First-principles data

tetragonal SiTa (I-4m2, no. 119) was studied in DFT-LDA, where its atomic volume equals 16.1 Å3/atom.